crystal & system & theory & remark & segregation energy E$_{seg}$ (zero: solute substituting in bulk NiSi$_2$, negative: bound) [eV] \\
\hline
Si replacing Ni at the Σ5 (210) symmetric tilt boundary about [001] in fluorite-structured NiSi$_2$ & substituting for Ni on the boundary plane, one antisite atom per 1.30 nm² & r²SCAN & not checked against measurements & -0.87 \\